{"formula": "KRb3Cl4F4", "sg": "Amm2", "xc": "DFT-HSE06", "remark": "doubtful: it includes the strain energy of another functional's geometry", "E_mix (ref. RbClF and KClF, both I4/mmm) [meV/atom]": 3.388}
{"formula": "KRbCl2F2", "sg": "Cmcm", "xc": "DFT (LDA)", "remark": "doubtful: it includes the strain energy of another functional's geometry", "E_mix (ref. RbClF and KClF, both I4/mmm) [meV/atom]": 6.244}